| crystal | space group | method | DOS at the Fermi level [per eV per atom] |
|---|---|---|---|
| AlFe$_{2}$CrC | P4/mmm, tetragonal | DFT-r2SCAN | 0.49 |
| Ga$_{2}$Pd$_{5}$Zr | I4/mmm, tetragonal | DFT-r2SCAN | 0.31 |
| Mg$_{7}$Sr$_{6}$ | R$\bar{3}$m, rhombohedral | DFT-r2SCAN | 0.84 |
| CoCuSn4 | P4/mmm | DFT-r2SCAN | 0.31 |